r2SCAN+rVV10 run on T-phase (P42/nmc) HfO2 (112) film with 8 layers of metal ions and vacuum on both sides, indexed on a 3.6 × 3.6 × 5.2 Å cell, at +3% biaxial strain, bare (remark: not checked against measurements; it may have no barrier to the lower form; only metastable) finished: surface energy (mean of both faces, relative to the equally strained crystal) = 1.97 J/m², energy relative to the bulk monoclinic (P21/c) phase without strain = 767.4 meV per cation, energy above the lowest structure found for this film = 82 meV per cation
r2SCAN+rVV10//rev-vdW-DF2 run on the reaction SiH3Cl* → SiH3* + Cl* on Si-terminated Mo3Si(110) precovered with 3.7 N(CH3)2 per nm², 1.35 nm² cell (remark: the same calculation in rev-vdW-DF2 missed its lab check on clean surfaces' barriers; the layer rearranges into a higher form than its reference, and a lower one may exist; the search may have missed a lower arrangement of the layer) finished: reverse activation barrier from the separately adsorbed products = 0.08 eV, energy of the transition state relative to the gas-phase reactant = -1.01 eV, energy of the transition state less that on the clean surface, both relative to the gas = 0.45 eV
RPBE//rev-vdW-DF2 run on CH3CH2I adsorbed on Ru(0001) precovered with 1.9 (MeCp) per nm², 1.59 nm² cell (remark: the same calculation in rev-vdW-DF2 missed its lab check on clean surfaces; the clean surface's cell may differ in width) finished: change in adsorption energy from the clean surface (positive if weaker) = 0.30 eV
r2SCAN run on Al3Ni2 (P-3m1, no. 164), point defect Re(Ni) (remark: not checked against measurements) finished: solution energy (against bulk Re and bulk Ni) = 2.37 eV
rev-vdW-DF2 run on clean Al(111), band of the bend of CH bonded to two C and Ru (the 6th highest in wavenumber of 6 such; 3 modes per cell) at the reacting site after the step RuCp2 → Ru(C5H5)* + C5H5*, 1.1 nm² cell (remark: not checked against measurements; the product may have lower forms) finished: infrared intensity (per cell, field normal to the surface) = 49 km/mol
r2SCAN run on polar orthorhombic (Pca21) ZrO2 with Ga on 6.25% of the cation sites and compensating vacancies on 1.56% of the O sites, (001) film at -3% biaxial strain, one quasi-random Zr30Ga2O63 cell, uniform polarization reversal with oxygen crossing the cation planes, through Pbcm (remark: the same calculation in r2SCAN+rVV10 missed its lab check; real films switch at far lower fields) finished: intrinsic coercive field from the path's steepest slope (forward) = 13.0 MV/cm, intrinsic coercive field from the path's steepest slope (backward) = 10.3 MV/cm
PBE0-D3(BJ) on r2SCAN+rVV10 geometries run on Si42C10O64 model of amorphous silicon oxycarbide containing 9 at.% carbon and no hydrogen, reaction Si-C + HBr → Si-Br + H-C of one molecule with one Si-C bond, at one 1.89 Å bond picked as typical, with the attacked Si bonded to 3 O and 1 C, and the leaving C to 4 Si at angles of 107°, 114° and 117° to the bond (remark: the same calculation in r2SCAN+rVV10 missed its lab check on reaction energies; the glass is a bond-switching model; the molecule splits at another bond first) finished: reaction energy (from the free gas and the empty glass, negative if favourable) = 2.23 eV
r2SCAN+rVV10 on r2SCAN geometries run on Cl/Si0.5Ge0.5(100)-(2×1) at a coverage of 1 Cl per dimer atom, one impact of a neutral 35 eV Ar atom, incident along the normal, aimed at a point 0.1 Å from the highest Si atom, on a line that passes 0.64 Å from Cl 1.9 Å above the top and 0.10 Å from Si at the top, slab at 0 K, at the moment of the greatest force on the projectile (remark: not checked against measurements; one trajectory, not a mean) finished: potential energy (relative to the slab at rest and the projectile far away) = 15.41 eV
HSE06 on r2SCAN geometries run on an extra Y atom in hydrogenated amorphous silicon carbide (SiC:H) with 42% H, mean over cells' lowest sites (remark: not checked against measurements; the glass is a bond-switching model; charge or spin leaves the guest in some cells) finished: transition level above valence band (+1/0) = 2.23 eV
r2SCAN on HSE06 geometries run on zinc-blende gallium monophosphide (F-43m, no. 216), nearest-neighbor S(P)–V(Ga) pair, charge -1, spin 1/2, about Cs symmetry, nucleus: Ga with 4 P at 2.37 to 2.41 Å, 2.37 Å from the atom with the most spin, mean of 2 alike (remark: the isotropic part lacks core polarization; in a test radical the isotropic part was over 25% off the all-electron value) finished: isotropic ⁶⁹Ga hyperfine coupling a = 21.7 MHz, axial ⁶⁹Ga hyperfine coupling b (A∥ = a + 2b) = 7.83 MHz
r2SCAN run on amorphous oxide of In and Ga in the atomic ratio 3:1, O atom (bonded to 1 In and 3 Ga; 2.74 Å from the defect) at an O vacancy holding one H (charge -1; as H on metal; the missing O was bonded to 3 In and 1 Ga; nearest metals In at 1.9 Å, In at 2.0 Å, Ga at 2.1 Å, In at 2.7 Å and Ga at 3.7 Å) (remark: not checked against measurements; a learned potential made the glass; it may ionize in a larger cell; metals trap two of the electrons, and in HSE06 such forms are almost never as stable as charge +1; without the cell's charged background, about 0.2 eV higher per unit of positive charge; with the core hole its sign may differ) finished: initial-state O 1s binding-energy shift (relative to its element's mean in the defect-free film) = 0.12 eV, initial-state O 1s binding-energy shift (relative to the same atom without the defect) = 0.15 eV
r2SCAN+rVV10 run on WCl5 on Ge(100)(2×1) with a single OH and a single H on each dimer, the OH groups aligned on one side of the row, coverage 0.78 per nm², intact (remark: a bond of the surface opens) finished: net Bader charge on the adsorbate = -0.45 e, vacuum level shift on adsorption = 1.11 eV, magnitude of the adsorbate's Hirshfeld spin moment = 1.01 μB
r2SCAN run on zirconium (P6_3/mmc, no. 194), vacancy-mediated Ga diffusion, on Zr's site, paired with a vacancy of Zr finished: magnetic moment of Ga (at the transition state) = 0 μB, relaxation volume (at the transition state) = -15.4 Å³, shortest Ga-Zr distance (at the transition state) = 2.80 Å
RPBE//rev-vdW-DF2 run on the reaction CO2* → CO* + O* on Ru/Si-terminated CsCl-type RuSi(110) precovered with 6.2 CO per nm², 0.97 nm² cell (remark: not checked against measurements) finished: reaction energy (each species adsorbed separately) = -0.13 eV
HISS run on beta-Ga2O3 (C2/m), Ca on Ga's site next to a vacancy of Ga, on the Ga site with 4 O neighbours at a mean 1.84 Å and the Ga site with 6 O neighbours at a mean 2.00 Å, net spin 2 μB at charge +2 and 1 μB at charge +1, in a metastable form at charge +2 and +1 (remark: one charge is never the lowest (negative U); the same atoms are lower as another defect; may be a broken-symmetry spin state; such values missed their lab check) finished: vertical emission energy if radiative (electron capture at charge +2) = 3.33 eV
r2SCAN+rVV10 run on a bilayer of α-In2Se3-type Ga2Te3 (fourfold side down) on α-In2Se3-type Ga2Te3 (fourfold side up) in AcBbA AbBcA stacking, sites lettered from the bottom, anions in capitals (remark: not checked against measurements; a layer's own planes slip at some shifts, so it may keep its form only by symmetry) finished: energy relative to AcBbA BcCaB stacking = 88.36 meV per unit cell, interlayer spacing between the facing atomic planes = 4.322 Å